Simulation summary

Crystal  Case  Theory  Remark  C-H distance in the transition state (breaking bond) [Å]  Magnitude of the transition state's imaginary frequency (rigid slab) [cm-1]  Net Bader charge on the adsorbate in the transition state [e]  Zero-point correction to the forward barrier [eV]
reaction Ir(EtCp)(cod)* → Ir(cyclo[CH2CH2CHCHCH2CHCHCH])(EtCp)* + H* on Ir(100)  cod: 1,5-cyclooctadiene  rev-vdW-DF2  -  1.41  715  0.43  -0.16
reaction Ru(dmpd)2* → Ru(CH3C(CH2)CHC(CH2)CH2)(dmpd)* + H* on Ru(10-15) precovered with 5.9 O per nm²  1.69 nm² cell, dmpd: 2,4-dimethylpentadienyl  rev-vdW-DF2  the layer rearranges into a higher form than its reference, and a lower one may exist; the search may have missed a lower arrangement of the layer  1.41  630  -0.21  -0.12